Crystal	Method	Ta–O distance in the transition state, breaking bond [Å]	Magnitude of the imaginary frequency at the transition state in the rigid-slab approximation [cm⁻¹]	q_ads(TS), net Bader charge [e]	Zero-point energy contribution to the forward activation barrier [eV]
splitting of surface-bound Ta(CH3O)4N into surface-bound Ta(CH3O)3N and CH3O on the nitrogen-terminated (10-11) face of the epsilon phase of TaN	rev-vdW-DF2	2.86	75	-1.27	-0.07